Calculated properties

When a surface Zr atom (bonded to 6 O, and to O of the adsorbate; 1.8 Å below the adsorbate-free surface's top heavy atom) beside reacted MeSO3H (split into CH3O3S (on Zr) and H (on O)) on (1̄11)-oriented monoclinic ZrO₂ after surface hydroxylation (4.5 × 10¹⁴ OH/cm² in bridging sites) (surface coverage 0.75 nm⁻²) is calculated with r²SCAN+rVV10 (remark: other products may be lower), the Zr-O bond length (min) is 2.05 Å, the distance from Zr to its farthest bonded O neighbor is 2.20 Å and the d(Zr–O_ads) is 2.31 Å.